r2SCAN gives ScTlTe2 in R-3m, no. 166 a density of 6.57 g/cm³, an energy above competing phases of -56 meV/atom and a cohesive energy of 3.75 eV/atom.

r2SCAN predicts that Hg3Sm in Pm-3m, no. 221 has a volume of 24.7 Å³/atom.

r2SCAN gives PbSiN2 in Pna21, no. 33 a volume of 13.5 Å³/atom.

r2SCAN predicts that Sc5Rb4S10 in C2/m, no. 12 has a density of 3.07 g/cm³, a cohesive energy of 4.71 eV/atom and a states at Fermi level of 0.27 per eV per atom.

r2SCAN predicts that CaO6H4 in P-1, no. 2 (NM calculation) has an energy of formation of -0.93 eV/atom.

r2SCAN gives CoTeSe in Pmn21, no. 31 a largest atomic moment of 1.16 μB, a magnetisation of 0.20 T, a size of the spin polarisation at Fermi level of 100 % and a lead of parallel spins over the best other order of 69 meV per magnetic atom.

r2SCAN gives potassium aluminium molybdate (KAlMo2O8) in P-3m1, no. 164 a shear modulus of 30.9 GPa and a Young's modulus of 75 GPa.

DD-r2SCANH with spin-orbit coupling predicts that BaCdOS in P63mc has an excess of the least direct gap over the band gap by DD-r2SCANH of 0.00 eV.